When BP (F-43m) is measured, the band gap is 2.1 eV.
Task: estimate the LDA result for BP [No. 187].
Answer: theoretical band gap 0.39 eV

Task: estimate the HSE06@PBE result for HfSiC2 [P63mc] (-2.25% biaxial strain in the (0001) plane).
Answer: theoretical band gap 1.33 eV

Task: estimate the HSE03 result for TaTi2KO6 [No. 99] (at 15 GPa) (remark: not the ground state).
Answer: theoretical band gap 0.00 eV

Task: estimate the GGA-PBE result for Ag2CoSnS4 [I-42m].
Answer: theoretical band gap 0.00 eV

Q: What does GGA-PBEsol give for a sheet of HfVSe2Te2?
A: The theoretical band gap is 0.00 eV.

Q: What does HSE06@PBE give for Al2ZnO4 spinel (-0.8% biaxial strain in the (001) plane)?
A: The theoretical band gap is 5.75 eV.

When TlBiS2 (R-3m) is measured, the band gap is 0.4 eV.
Task: estimate the HSE06 result for TlBiS2 [P63/mmc].
Answer: theoretical band gap 0.85 eV

Task: estimate the LDA result for Ga5InN6 [No. 8] (-0.5% biaxial strain in the (001) plane).
Answer: theoretical band gap 1.34 eV